Compound	Symmetry	System	Theory	Remark	Result
monoclinic indium gallium zinc oxide InGaZnO4	P2/m	Al–vacancy defect pair (AlZn–VO), ordered cations, at the O site with nearest neighbours 3 In + 1 Zn (d_avg = 2.12 Å), spin moment 0 μB in the +3 charge state and 1 μB in the +2 charge state	HISS	one charge is never the lowest (negative U); the pair isn't bound at some charges; such barriers missed their lab check, and real ones can be far lower	classical capture barrier from the configuration-coordinate curves (hole capture at charge +2) 1.02 eV
monoclinic HfO2	P21/c	interstitial H next to interstitial H, net spin 1 μB at charge +1 and 0 μB at charge 0, in a metastable form at charge +1	HSE	one charge is never the lowest (negative U); one vibration describes it poorly; such barriers missed their lab check, and real ones can be far lower	classical capture barrier from the configuration-coordinate curves (electron capture at charge +1) 0.02 eV
4H-SiC	P63mc	vacancy of Si, on the quasi-cubic site of Si, net spin 2 μB at charge -2 and 1 μB at charge -3	HSE	the carrier changes its orbital on the way; from an extrapolated curve; such barriers missed their lab check, and real ones can be far lower	classical capture barrier from the configuration-coordinate curves (electron capture at charge -2) 0.01 eV
beta-Ga2O3	C2/m	N on O's site, on the O site with 3 Ga neighbours at a mean 1.87 Å, net spin 0 μB at charge +1 and 1 μB at charge 0	r²SCAN	a lower electronic state was found; from an extrapolated curve; such barriers missed their lab check, and real ones can be far lower	classical capture barrier from the configuration-coordinate curves (electron capture at charge +1) 0.12 eV
hexagonal GaN	-	Re atom occupying a Ga lattice site (ReGa), M_tot = 2 μ_B at q = +2, M_tot = 1 μ_B at q = +1	HSE	from an extrapolated curve; such barriers missed their lab check, and real ones can be far lower	classical capture barrier from the configuration-coordinate curves (electron capture at charge +2) 0.23 eV
beta-Si3N4	P63/m	As atom occupying a N lattice site (AsN), on N bonded to 3 Si at 1.74 Å on average, magnetization 1 μB per cell at charge -3 and 0 μB per cell at charge -4	r²SCAN	it has rearranged away from the named sites; one charge is never the lowest (negative U); an unsure charge correction; such barriers missed their lab check, and real ones can be far lower	classical capture barrier from the configuration-coordinate curves (electron capture at charge -3) 0.03 eV; Marcus capture barrier (electron capture at charge -3) 0.02 eV
c-Si	-	B–Zn defect pair (BSi–ZnSi), M_tot = 1 μ_B at q = 0, M_tot = 0 μ_B at q = -1	DD-r2SCAN	the spin is unsure; the carrier changes its orbital on the way; from an extrapolated curve; such barriers missed their lab check, and real ones can be far lower	classical capture barrier from the configuration-coordinate curves (electron capture at charge 0) 0.99 eV; Marcus capture barrier (electron capture at charge 0) 1.55 eV; Marcus capture barrier (hole capture at charge -1) 0.03 eV